Q: What does PBE give for ordered Ge1.5Si1.5N4 (Pm) (remark: doubtful: it includes the strain energy of another functional's geometry)?
A: The enthalpy of formation is -0.54 eV per atom.